Calculated properties

| Crystal | Symmetry | System | Theory | Remark | Result |
|---|---|---|---|---|---|
| hydroxylated m-ZrO₂(1̄11) with 4.5 × 10¹⁴ bridging OH/cm² | - | reaction O-H* + MoCl5 → O-MoCl4* + HCl at a full inhibitor layer of butylphosphonic acid (bound by BuPO3H2 + OH* → PC4H10O3* + H2O; 4.5 per nm²), less one molecule per cell,, surface cell area 1.33 nm² | r2SCAN+rVV10 | not checked against measurements; an unconfirmed saddle; the reference layer relaxed to a lower form | energy of the transition state with respect to the separated reactants 0.72 eV; energy barrier with respect to the adsorbed state 1.41 eV; ΔETS = ETS(with inhibitor) − ETS(without inhibitor), best site on each surface 2.81 eV |
| cobalt metal | P6₃/mmc | isolated [101̄0] wire in vacuum, 0.56 nm in diameter,, 10 atoms per unit cell | RPBE on rescaled PBEsol geometries | a lower magnetic state may have been missed | largest atomic moment, m_max 1.94 μB; minimum atomic magnetic moment m_min (negative when opposite to the largest moment) 1.79 μB; net total of the atom-resolved magnetic moments (10-atom cell) 18.54 μB |
| reaction [Mg(H₂O)₆]²⁺ + C₅H₇O₂⁻ ⇌ [Mg(C₅H₇O₂)(H₂O)₄]⁺ + 2 H₂O in aqueous solution | - | ligand, in any protonation state: acetylacetonate | PBE0-D3(BJ)/SMD//B3LYP-D4 with 12 explicit outer waters | the same calculation in ωB97M-V/SMD missed its lab check; the method's mean absolute error on like measurements is 2.2 log units | log10 K_assoc at T = 25 °C 9.5 |
| amorphous In-Ga-Zn-O (In:Ga:Zn = 1:3:6) | - | 21 Ga atoms, non-defective cell, melt-quench realization 2 | HSE06 on r2SCAN geometries | such values missed their lab check; a learned potential made the glass | mean absolute C_Q(⁷¹Ga) (all sites) 18.9 MHz; mean absolute value of C_Q (eQV_zz/h) for ⁷¹Ga in the 16 GaO4 units 18.6 MHz; mean absolute value of C_Q (eQV_zz/h) for ⁷¹Ga in the 5 GaO5 units 19.8 MHz |
| gas-phase dissociation Ru(CO)3(NMe3) → Ru(CO)3 + NMe3 | - | - | r2SCAN-D4//ωB97X-D3(BJ) | not checked against measurements | energy required to break the bond at T = 0 K 1.65 eV |
| B-Lu co-doped wurtzite AlN with 8.33% B and 8.33% Lu on the cation sites | - | cell and ions relaxed to zero stress, single Al₄₀B₄Lu₄N₄₈ SQS cell | DFT-LDA | the same calculation in r2SCAN+rVV10 missed its lab check | square of the thickness-mode electromechanical coupling factor kt 8.8 % |
| Cu(111) (clean surface) | - | reaction Hf(OtBu)4 → C16H35HfO4* + H* (by C-H scission; Hf(OtBu)4 = tetrakis(tert-butoxo)hafnium) at a full inhibitor layer of acetic acid (bound by AcOH → C2H3O2* + ½ H2; 6.7 per nm²), less one molecule per cell,, surface cell area 1.48 nm² | optB88-vdW//r2SCAN+rVV10 | not checked against measurements; the inhibitors move aside, over an unknown barrier | energy of the transition state with respect to the separated reactants 1.08 eV; energy barrier with respect to the adsorbed state 2.17 eV; ΔETS = ETS(with inhibitor) − ETS(without inhibitor), best site on each surface 0.93 eV; reaction energy with the products still adsorbed, referenced to the separated reactants 0.71 eV |
| gaseous ZrC10H27N3Si in the saturated vapor over solid Zr2(C6H15NSi)2(NMe2)4 (C6H15NSi has SMILES CC(C)(C)[Si](C)(C)[N-2]) | - | molecular crystal, space group P21/c, 2 formula units per primitive cell | PBE0-D4//rev-vdW-DF2 | the same calculation in rev-vdW-DF2 missed its lab check on differences between like compounds; melting and decomposition are ignored; this method overstates metal-organics' vapor pressures, on average over tenfold; a very soft mode may overstate the entropy and pressure | mole fraction at the temperature giving a vapor pressure of 1 Torr 1.3e-29 |
| amorphous InGaZnO4 | - | Ga atom (bonded to 5 O; 3.38 Å from the defect) at an O vacancy (charge +2; the missing O was bonded to 2 Ga and 1 Zn; nearest metals Ga at 2.3 Å, Zn at 2.6 Å, Ga at 3.0 Å, Ga at 3.4 Å and Zn at 3.4 Å) | HSE06 on r2SCAN geometries | such values missed their lab check; a learned potential made the glass | gallium-71 quadrupolar coupling C_Q 8.6 MHz |
| 4H-SiC | P63mc | interstitial Fe, 4H polytype, charge +1, spin 3/2, about C3v symmetry, nucleus: Si with 4 C at 1.81 to 2.01 Å and 1 Fe at 2.15 Å, 2.15 Å from the atom with the most spin, mean of 3 alike | HSE | the isotropic part lacks core polarization | smallest-magnitude principal value of the ²⁹Si hyperfine tensor 6.54 MHz; median-magnitude eigenvalue of A(²⁹Si) 7.94 MHz; ²⁹Si principal hyperfine coupling constant of largest magnitude 8.55 MHz |
| diamond cubic Si | Fd-3m | Sn on Si's site next to a vacancy of Si, net spin 1 μB at charge -1 and 0 μB at charge -2 | HSE | it has rearranged away from the named sites | total mass-weighted distortion ΔQ (-1/-2) 0.82 amu^½ Å; peak atomic displacement for the -1/-2 charge-state pair 0.05 Å |
| gas-phase reaction ScCp2Br → ScCp2 + Br | - | - | PBE0-D3(BJ) | not checked against measurements | bond dissociation enthalpy at 298 K 418.9 kJ/mol; ΔS(298 K, 1 bar) for the reaction 144 J/(mol K) |
| the gas-phase dissociative ionization e⁻ + SiHF2Cl → SiHFCl⁺ + F + 2 e⁻ | - | - | PBE0-D3(BJ)//ωB97X-D3(BJ) | not checked against measurements | thermodynamic threshold (T = 0 K) 14.70 eV |
| loss of H⁺ from [Zn(H₂O)₆]²⁺ to form [Zn(OH)(H₂O)₅]⁺ in aqueous solution | - | - | PBE0-D3(BJ)/SMD//B3LYP-D4 with 12 explicit outer waters | the same calculation in ωB97M-V/SMD missed its lab check; the method's mean absolute error on like measurements is 2.2 log units | acid dissociation constant (pKa) at 25 °C 5.6 |
| amorphous In-Ga-Zn-O (In:Ga:Zn = 1:1:4) | - | O atom (bonded to 4 Zn; 3.24 Å from the defect) at an O vacancy (charge 0; the missing O was bonded to 1 Ga and 2 Zn; nearest metals Ga at 1.5 Å, Zn at 1.7 Å, Zn at 1.7 Å, Zn at 3.4 Å and Zn at 3.4 Å) | r²SCAN | not checked against measurements; a learned potential made the glass; with the core hole its sign may differ | O 1s BE shift (initial state only) vs. mean O BE of the defect-free film -0.21 eV; change in the atom's initial-state O 1s binding energy on introducing the defect 0.12 eV |
| bare Pnma-NiSi(010) (shortest cell edge along b) | - | O atom (in C3NiO3; bonded to C; one of 3 alike) of reacted Ni(CO)4 (split into C3NiO3 (on Ni and Si) and CO (on Ni)), surface coverage 0.89 nm⁻² | RPBE ΔSCF on r2SCAN+rVV10 geometries | not checked against measurements; the thin slab distorts; the surface is metastable, as it has a lower form; other products may be lower | O 1s core-level shift (CLS) from O bound to C in gas-phase Ni(CO)₄ after conversion to the vacuum scale by adding the adsorbate-free surface's work function -2.77 eV |
| wurtzite gallium mononitride | P6₃mc | Be_Ga-Hᵢ complex, charge 0, C3v symmetry, atom: the defect's Be, with 3 N and 1 H as neighbours | r²SCAN | - | largest principal self-force constant with all other atoms frozen 14.4 eV/Å²; second-largest eigenvalue of the single-atom Hessian (all other atoms frozen) 14.1 eV/Å²; lowest eigenvalue of the single-atom Hessian (all other atoms frozen) 9.08 eV/Å² |
| the reaction Ru(CH3C(CH)CHC(CH2)CH3)(dmpd)* → Ru(dmpd)* + CH3C(CH)CHC(CH2)CH3* on Ru(0001) | - | dmpd: 2,4-dimethylpentadienyl | r2SCAN+rVV10//rev-vdW-DF2 | this method puts whole depositions too far uphill | reaction energy at infinite separation of the adsorbed species -0.57 eV |
| amorphous InGaO_x (In/Ga = 3/1) | - | O atom (neighbours Ga at 1.82 Å (which has 4 O), Ga at 1.91 Å (5 O), In at 2.15 Å (6 O)), non-defective cell, melt-quench realization 4 | LAK ΔSCF on r2SCAN geometries | not checked against measurements; a learned potential made the glass | core-electron binding energy shift ΔCEBE of O 1s from the O mean in the defect-free film -0.31 eV |
| bare Mo(110) | - | ordered monolayer of the carboxylic acid C9H18O2 (R-COOH → RCOO* + ½ H2, R = octyl), 4.77 molecules per nm², 1 per cell | BEEF-vdW on rev-vdW-DF2 geometries | this kind of calculation missed its lab check; such changes were mostly too negative; a carboxylate has bent over, and binds through its carbon too | work function change upon coating -0.73 eV |
| F⁻-mediated splitting of Si(OH)₃-OSi(OH)₃ (SiO₂ model cluster) at its Si–O bond under aqueous conditions | - | no further explicit waters, etchant at 1 mol/L, associative path | PBE0-D3(BJ)/SMD//B3LYP-D4 | this method missed its lab check; the change with temperature is unreliable; with so few waters the separated reactants lie too high, so the etchant seems too reactive | log10 of the Eyring rate constant per bond (s⁻¹) at 80 °C and 1 M etchant 5.8 |
| gas-phase reaction SbH2(OMe) → SbH + MeOH | - | - | ωB97M(2)//PBE0-D3(BJ) | not checked against measurements; the products need a change of spin | ΔH‡_298K for a single step 195.7 kJ/mol |
| SiPh(OMe)3 adsorbed on hydroxylated monoclinic HfO2(-111), with 2.3 terminal OH and 2.3 bridging OH per nm² | - | coverage 0.76 per nm², intact | r2SCAN+rVV10 | - | sum of the net atomic Bader charges over the adsorbate 0.09 e; adsorption-induced vacuum level shift -0.24 eV |
| gas-phase reaction ZrCp2H2 → ZrCp2H + H | - | - | a collision-limit estimate on PBE0-D3(BJ) | not checked against measurements | log10(k∞,max/s⁻¹) at 200 °C -13.2; log10(k∞,max/s⁻¹) at 300 °C -7.8; log10(k∞,max/s⁻¹) at 400 °C -4.1 |
| gaseous SeCl | - | name: selenium monochloride | PBE0-D3(BJ)//ωB97X-D3(BJ) | not checked against measurements | vertical IP 9.37 eV; adiabatic ionization potential 9.28 eV; vertical electron affinity (VEA) 2.22 eV; negative-ion vertical detachment energy 2.44 eV |
| bond-cleaving attack of water, assisted by ethylenediamine (en), on the Si–N bond of the Si3N4 cluster model SiF₃-NHSiH₃ in the aqueous phase | - | 3 additional explicit H₂O, etchant at 1 mol L⁻¹, associative reaction path | LC-ωPBE-D3(BJ)/SMD//B3LYP-D4 | this method missed its lab check; in ωB97M-V/SMD it lies below a neighboring minimum, so is no barrier from that side | free energy of the H-transfer transition state TS4 relative to the isolated reactants at 25 °C -25.8 kJ/mol; relative Gibbs energy of transition state 5 (Si–N scission, 25 °C, separated reactants = 0) -21.0 kJ/mol |
| gas-phase dissociative ionization e⁻ + AlEtCl2 → AlEtCl + Cl⁺ + 2 e⁻ | - | - | B2GP-PLYP-D3(BJ)//ωB97X-D3(BJ) | not checked against measurements | thermodynamic threshold (T = 0 K) 17.93 eV |
| CH₃NH(a) → CH₃N(a) + H(a) on CoSi(100)-Co/Si | - | - | RPBE//rev-vdW-DF2 | - | barrier height from the adsorbed reactant to the transition state 1.54 eV |
| amorphous In-Ga-Zn oxide (In:Ga:Zn = 3:1:2) | - | O atom (bonded to 2 In and 1 Ga; 2.89 Å from the defect) at an O vacancy (charge +2; the missing O was bonded to 3 In and 1 Ga; nearest metals Ga at 2.2 Å, In at 2.3 Å, In at 2.4 Å, In at 2.5 Å and Zn at 3.2 Å) | HSE06 on r2SCAN geometries | such values missed their lab check; a learned potential made the glass | C_Q(¹⁷O) 4.08 MHz |
| a-Ta₂O₅ with 4.7 OH/nm² | - | reaction O-H* + AlMe2Cl → O-AlMeCl* + CH4 (first ligand exchange), 1.27 nm² supercell | r2SCAN+rVV10 | one patch of a glass that a learned potential made | zero-point energy correction to the transition-state energy relative to the separated reactants -0.04 eV; difference in zero-point energy between the separated products and the separated reactants (products minus reactants) 0.04 eV |
| gas-phase reaction GeH2(SMe2) → GeH2 + Me2S | - | - | a collision-limit estimate on ωB97M(2)//PBE0-D3(BJ) | not checked against measurements | log10(k∞,max/s⁻¹) at 200 °C 6.3; log10(k∞,max/s⁻¹) at 300 °C 8.1; log10(k∞,max/s⁻¹) at 400 °C 9.4 |
| one In atom replacing one Al atom 4.0 Å under the Al-terminated (110) face of Al₃Ta | - | - | BEEF-vdW on rescaled rev-vdW-DF2 geometries | the same calculation in rev-vdW-DF2 missed its lab check on pure metals | ΔE for host + InH₃(g) → host with In in place of one Al + 3/2 H₂(g) + Al(s) -0.57 eV |